First-principles data

r2SCAN+rVV10 gives the band of the umbrella of SnH3 bonded to Ge (one mode per cell) at the reacting site after the step SnH4(g) → SnH3* + H* (at the two atoms of one dimer (bare Ge and bare Ge)) on otherwise H-covered Si(001)-2×1 (2.4 nm² cell) (remark: the product may have lower forms) a harmonic vibrational wavenumber ν̃ of 650 1/cm and a harmonic vibrational frequency upon H-to-D isotopic substitution of 464 1/cm.